Task: estimate the r2SCAN+rVV10 result for MgHg4S5 (I-4m2).
Answer: shear modulus 14.3 GPa, elastic modulus 39.9 GPa, Poisson ratio 0.39, ρ 6.57 g/cm³, B 61.5 GPa and universal anisotropy index A^U 1.5